{"compound": "(010) Sr2PbSnO6 surface", "space_group": "P21/c, No. 14", "system": "5.9-Å-thick slab", "method": "DFT-r2SCAN", "ionization potential [eV]": 5.50}
{"compound": "BeZn3Te4", "space_group": "I-42m", "system": "(100) surface, 14.9 Å film", "method": "TM", "ionization potential [eV]": 5.51}
{"compound": "(100) InAl2As3 surface", "space_group": "Pmn21, No. 31", "system": "4.1-Å-thick slab", "method": "DFT-r2SCAN", "ionization potential [eV]": 5.77}
{"compound": "(11-20) InAl3N2P2 surface", "space_group": "P3m1, No. 156", "system": "7.0-Å-thick slab", "method": "DFT-PBEsol", "ionization potential [eV]": 5.07}
{"compound": "Bi2STeI2", "system": "neutral Bi vacancy defect (next to 3 I, 2 S and 1 Te) in a sheet, 36-atom simulation cell", "method": "HISS", "remark": "doubtful", "ionization potential [eV]": 6.42}
{"compound": "(100) In2AlNAs2 surface", "space_group": "I-4m2, No. 119", "system": "4.0-Å-thick slab", "method": "DFT (LDA)", "ionization potential [eV]": 4.92}
{"compound": "(001) MgNb2S4 surface", "space_group": "Pnnm, No. 58", "system": "6.7-Å-thick slab", "method": "DFT-HSE06", "ionization potential [eV]": 4.43}
{"compound": "FrAuSe", "space_group": "Cmcm", "system": "(100) surface, 7.3 Å film", "method": "DFT-r2SCAN", "ionization potential [eV]": 4.20}
{"compound": "LiCdI3", "space_group": "C2/m, No. 12", "system": "2D sheet, 2 monolayers", "method": "r2SCAN+D3(BJ)", "ionization potential [eV]": 6.60}
{"compound": "(100) AlB2As3 surface", "space_group": "I-4m2, No. 119", "system": "8.9-Å-thick slab", "method": "DFT-HSE06", "ionization potential [eV]": 4.82}
{"compound": "(10-10) potassium chromium disulfide surface", "space_group": "P-3m1, No. 164", "system": "9.3-Å-thick slab", "method": "DFT-HSE06", "ionization potential [eV]": 4.93}
{"compound": "HgZn4SeTe4", "space_group": "Cm", "system": "(010) surface, 6.4 Å film", "method": "r2SCAN+rVV10", "ionization potential [eV]": 5.49}
{"compound": "BaScAuTe3", "space_group": "P21/m", "system": "(001) surface, 9.6 Å film", "method": "HSEsol", "ionization potential [eV]": 5.19}
{"compound": "(100) SnGe2Se2Te surface", "space_group": "Cmc21, No. 36", "system": "8.7-Å-thick slab", "method": "N12-SX", "ionization potential [eV]": 4.78}
{"compound": "(100) NaCdPS4 surface", "space_group": "I-4, No. 82", "system": "9.6-Å-thick slab", "method": "HSEsol", "ionization potential [eV]": 6.60}
{"compound": "Ca2LaSbO6", "space_group": "P21/c", "system": "(001) surface, 12.3 Å film", "method": "DFT-PBEsol", "remark": "doubtful: the cells may differ in a second way, such as a distortion that only some of them made, so their differences needn't come from the stated change", "ionization potential [eV]": 4.33}